First-principles data

crystal & symmetry & theory & electronic DOS in a window of about ±0.4 eV centered on the Fermi energy [states/eV per atom] \\
\hline
tetragonal MgSc2Si2 & P4/mbm & mBEEF & 0.339 \\